Task: estimate the optB88-vdW//rev-vdW-DF2 result for the reaction SiH2I2* → SiH2I* + I* on Si-terminated C54-TiSi2(111) precovered with 10.3 Cl per nm² (1.36 nm² cell) (remark: the same calculation in rev-vdW-DF2 missed its lab check on clean surfaces' barriers; the layer has a lower arrangement that the search missed; the barrier may be too high, as the path starts above the reactants' lowest state; the surface itself rearranges; counts from the reactant's rearranged layer; the top may be too high, as its layer is in a higher form than the reactant's; may include a further rebuilding of the surface; no saddle was found on the path).
Answer: apparent barrier along the proposed path, referenced to the gas-phase reactant 1.71 eV

Task: estimate the optB88-vdW//rev-vdW-DF2 result for the reaction O2* → 2 O* on Al-terminated D023-ZrAl3(110) (remark: the same calculation in rev-vdW-DF2 missed its lab check; it probably has a faster way to split; no saddle, as the path falls straight to the products; a reactant or product has no intact minimum).
Answer: apparent barrier along the proposed path, referenced to the gas-phase reactant -3.46 eV